DFT results

Calculations on PtAg2Cu4 (R3m) with MACE-MPA-0 (machine-learned potential) yield an elastic constant C44 of 33.58 GPa, a Poisson's ratio (Hill average) of 0.347, a longitudinal speed of sound in a polycrystal of 4.095 km/s, a transverse speed of sound in a polycrystal of 1.980 km/s and an elastic Debye temperature of 272.2 K.
Calculations on Cu1 Sb1 Sr2 (I4/mmm, tetragonal) with optB88-vdW yield an elastic constant C44 of 18.70 GPa, a Poisson's ratio (Hill average) of 0.239, a longitudinal speed of sound in a polycrystal of 3.617 km/s, a transverse speed of sound in a polycrystal of 2.117 km/s and an elastic Debye temperature of 224.6 K.
With MACE-MPA-0 (machine-learned potential), we obtain for C2 Cr3 (R-3c, rhombohedral) an elastic constant C44 of 143.8 GPa, a Poisson's ratio (Hill average) of 0.340, a longitudinal speed of sound in a polycrystal of 8.146 km/s, a transverse speed of sound in a polycrystal of 4.014 km/s and an elastic Debye temperature of 642.4 K. As measured, C2 Cr3 (Pnma) has a Poisson's ratio of 0.28.
Calculations on Ag3 Al4 Cu1 O8 (R-3m, rhombohedral) with MACE-MPA-0 (machine-learned potential) yield an elastic constant C44 of 34.65 GPa, a highest zone-centre vibration of the computed cell of 665.2 cm⁻¹, an energy of mixing from CuAlO2 and AgAlO2 in the R-3m structure of 14.26 meV/atom and a Poisson's ratio (Hill average) of 0.307.